Computed values

Formula & Theory & Ideal work of separation [J/m^2] & Minimum atom–atom distance between film and substrate [angstrom] & Interfacial dipole [eV] \\
\hline
orthorhombic LaInO3(001)/cubic PbS(110) stack & r2SCAN+rVV10 & 1.14 & 2.43 & -0.621 \\